First-principles data

[HSE06 hybrid DFT] orthorhombic In4NP2As (Pmm2, orthorhombic), phosphorus-site sulfur, sublattice concentration 1/8: density of electronic states g(E) within roughly 0.4 eV on either side of the Fermi level = 0.090 states/eV per atom
[HSE06 hybrid DFT] monoclinic Fe6CoGe (C2/m, monoclinic): density of electronic states g(E) within roughly 0.4 eV on either side of the Fermi level = 0.216 states/eV per atom, near-EF spin polarization = -3.59 %, maximum atom-resolved spin moment = 3.203 μB
[rev-vdW-DF2] hexagonal Pt2Sn3 (P6_3/mmc, hexagonal): density of electronic states g(E) within roughly 0.4 eV on either side of the Fermi level = 0.342 states/eV per atom
[r2SCAN meta-GGA] V6PtGa (Pm-3), neutral V vacancy, 32-atom cell: density of electronic states g(E) within roughly 0.4 eV on either side of the Fermi level = 1.077 states/eV per atom
[r2SCAN meta-GGA] orthorhombic Y2Co5Ni5 (Pmmm, orthorhombic), cobalt-site palladium (next to 3 Co and 5 Ni), sublattice concentration 1/10: density of electronic states g(E) within roughly 0.4 eV on either side of the Fermi level = 0.818 states/eV per atom, near-EF spin polarization = -61.93 %, total magnetization of the cell = 19.24 μB, maximum atom-resolved spin moment = 1.947 μB
[DFT-LDA] cubic Cr23C6 (Fm-3m, cubic), chromium-site molybdenum (3-fold site), sublattice concentration 1/23: density of electronic states g(E) within roughly 0.4 eV on either side of the Fermi level = 0.863 states/eV per atom
[HSE06 hybrid DFT] tetragonal WMoGeSi3 (P4/mmm, tetragonal), neutral germanium on the molybdenum site, supercell of 48 atoms: density of electronic states g(E) within roughly 0.4 eV on either side of the Fermi level = 0.144 states/eV per atom
[optB88-vdW] Yb9Si14Ge (R3): density of electronic states g(E) within roughly 0.4 eV on either side of the Fermi level = 0.381 states/eV per atom
[r2SCAN meta-GGA] tetragonal Hf2ZrAgN (P4/mmm, tetragonal), neutral hafnium on the zirconium site, supercell of 30 atoms: density of electronic states g(E) within roughly 0.4 eV on either side of the Fermi level = 0.480 states/eV per atom
[DFT-LDA] rhombohedral VSn3S8 (R-3m, rhombohedral): density of electronic states g(E) within roughly 0.4 eV on either side of the Fermi level = 0.451 states/eV per atom, near-EF spin polarization = 40.24 %, maximum atom-resolved spin moment = 0.786 μB
[GGA-PBEsol] orthorhombic TaNbW14 (Cmmm, orthorhombic), neutral tungsten vacancy (site 3 of 6), supercell of 32 atoms: density of electronic states g(E) within roughly 0.4 eV on either side of the Fermi level = 0.510 states/eV per atom
[DFT-LDA] Hf6CN (P-31c): density of electronic states g(E) within roughly 0.4 eV on either side of the Fermi level = 0.767 states/eV per atom
[HSE06 hybrid DFT] tetragonal Hf2ZrTiN4 (P4/mmm, tetragonal): density of electronic states g(E) within roughly 0.4 eV on either side of the Fermi level = 0.309 states/eV per atom
[r2SCAN meta-GGA] monoclinic ZrPdGe (P2_1/m, monoclinic): density of electronic states g(E) within roughly 0.4 eV on either side of the Fermi level = 0.325 states/eV per atom
[r2SCAN meta-GGA] tetragonal Si4C (I4_1/amd, tetragonal), silicon-site germanium (next to 2 C), sublattice concentration 1/40: density of electronic states g(E) within roughly 0.4 eV on either side of the Fermi level = 0.081 states/eV per atom
[HSE06 hybrid DFT] tetragonal BaIrNiSi2 (I-4m2, tetragonal), nickel-site cobalt, sublattice concentration 1/5: density of electronic states g(E) within roughly 0.4 eV on either side of the Fermi level = 0.329 states/eV per atom
[r2SCAN+D3(BJ)] Heusler ScCu2Ga (Fm-3m), Hf substituting for Sc, 1 in 8: density of electronic states g(E) within roughly 0.4 eV on either side of the Fermi level = 0.287 states/eV per atom
[r2SCAN+rVV10] tetragonal La2Fe2GeSi (P4mm, tetragonal), neutral iron on the germanium site, supercell of 24 atoms (remark: doubtful: the cells may be in different spin or electronic states, so their differences needn't come from the stated change): density of electronic states g(E) within roughly 0.4 eV on either side of the Fermi level = 0.855 states/eV per atom, total magnetization of the cell = 21.96 μB
[GAM] trigonal Mg3Y3Rh2Zn (P31m, trigonal), yttrium-site hafnium, sublattice concentration 1/9: density of electronic states g(E) within roughly 0.4 eV on either side of the Fermi level = 0.670 states/eV per atom
[GGA-PBEsol] L12 ZrRh3 (Pm-3m), Na substituting for Zr, 1 in 8: density of electronic states g(E) within roughly 0.4 eV on either side of the Fermi level = 0.941 states/eV per atom
[DFT-LDA] trigonal Ni6BSi2 (P31m, trigonal), neutral nickel vacancy (12-fold site), supercell of 27 atoms: density of electronic states g(E) within roughly 0.4 eV on either side of the Fermi level = 0.480 states/eV per atom
[HISS] tetragonal ZrPd14Au (P4/mmm, tetragonal): density of electronic states g(E) within roughly 0.4 eV on either side of the Fermi level = 0.715 states/eV per atom
[GGA-PBEsol] famatinite Cu3SbS4, antimony-site silver, sublattice concentration 1/4: density of electronic states g(E) within roughly 0.4 eV on either side of the Fermi level = 0.449 states/eV per atom
[GGA-PBEsol] rhombohedral Al4Nb3C6 (R-3m, rhombohedral), neutral carbon vacancy (next to 3 Al and 3 Nb), supercell of 52 atoms: density of electronic states g(E) within roughly 0.4 eV on either side of the Fermi level = 0.268 states/eV per atom
[r2SCAN meta-GGA] tetragonal GdSn3 (P4/mmm, tetragonal): density of electronic states g(E) within roughly 0.4 eV on either side of the Fermi level = 0.504 states/eV per atom, maximum atom-resolved spin moment = 7.186 μB
[r2SCAN+SOC] HfNbInC (P-3m1), neutral Nb interstitial, 32-atom cell: density of electronic states g(E) within roughly 0.4 eV on either side of the Fermi level = 0.395 states/eV per atom
[r2SCAN meta-GGA] β′-Mg9Si5, magnesium-site silver (4-fold site), sublattice concentration 1/18: density of electronic states g(E) within roughly 0.4 eV on either side of the Fermi level = 0.206 states/eV per atom
[WC] tetragonal Sr2Pt4PdGa3 (P-4m2, tetragonal): density of electronic states g(E) within roughly 0.4 eV on either side of the Fermi level = 0.456 states/eV per atom
[r2SCAN meta-GGA] trigonal La3Pd2CuAl3 (P31m, trigonal), lanthanum-site zirconium, sublattice concentration 1/9: density of electronic states g(E) within roughly 0.4 eV on either side of the Fermi level = 0.510 states/eV per atom
[GGA-PBEsol] tetragonal Rh2PdAl3 (P4/mmm, tetragonal): density of electronic states g(E) within roughly 0.4 eV on either side of the Fermi level = 0.323 states/eV per atom, G_VRH = 82.40 GPa, VRH Young's modulus = 216.8 GPa, elastic stiffness constant C11 = 314.2 GPa, elastic stiffness constant C12 = 120.4 GPa, elastic stiffness constant C13 = 168.0 GPa
[SG4] orthorhombic AgNbSe3 (Cmcm, orthorhombic): density of electronic states g(E) within roughly 0.4 eV on either side of the Fermi level = 0.180 states/eV per atom
[DFT-LDA] trigonal GaAl2N2As (P3m1, trigonal), aluminum-site cadmium (site 3 of 4), sublattice concentration 1/16: density of electronic states g(E) within roughly 0.4 eV on either side of the Fermi level = 0.085 states/eV per atom